Computed values

formula  space group  case  method  remark  equilibrium activation energy Q for diffusion via C vacancies in the Mo-rich limit, measured from its lowest-energy site [eV]  C-rich equilibrium activation enthalpy of diffusion via V_C, with its most stable site as the zero of energy [eV]
molybdenum monocarbide  P-6m2, no. 187  Au solute, element-rich limits at μi = μi(pure element) or where a vacancy formation energy reaches zero, other compounds neglected  RPBE on r2SCAN geometries  the same calculation in r2SCAN missed its lab check; this route is in doubt  6.70  7.80